Computed values

LiCaAgAl (space group F-43m), at 5 GPa by PET-OMAD-S (machine-learned potential) (remark: without LO-TO splitting) -> maximum zone-center phonon frequency (no LO-TO splitting) 344 cm-1